Calculations on the etch step *Hf + *OH + HCl(g) + H2O(g) → *Hf-Cl + H2O(g) + H2O(g) (HCl turning OH into H2O, with H2O as the proton's relay) on hydroxylated monoclinic HfO2(-111), with 2.3 terminal OH, 2.3 bridging OH and 2.3 H2O per nm² (1.31 nm² cell) with r²SCAN+rVV10 yield a new Hf–Cl bond length in the product of 2.58 Å.